DFT results

Q: What does HSE06 ΔSCF on r2SCAN+rVV10 geometries give for an O atom (in Cl2HHfO; bonded to H and Hf; accepting an H bond from O) of the adsorbed product of the step O-HfCl3* + H2O → O-HfCl2(OH)* + HCl (earlier: HfCl4 binds at O-H and loses Cl as HCl) on hydroxylated α-Al2O3(0001), with 15.3 bridging OH per nm² (coverage 0.73 per nm²) (remark: its lab check passed, but had no case like this; the product may have lower forms)?
A: The core-level O 1s binding energy (from the vacuum level of the adsorbate-free surface, calibrated to one measured line) is 535.75 eV and the core-level O 1s binding-energy shift (relative to the substrate's own line) is 1.59 eV.

Q: What does HSE06 ΔSCF on r2SCAN+rVV10 geometries give for a surface O atom (bonded to 3 Ti; 2.4 Å below the surface's top heavy atom; one of 6 alike) of bare anatase-phase TiO2 (101) substrate?
A: The core-level O 1s binding energy (from the vacuum level, calibrated to one measured line) is 536.25 eV and the core-level O 1s binding-energy shift (relative to the substrate's own line) is 0.61 eV.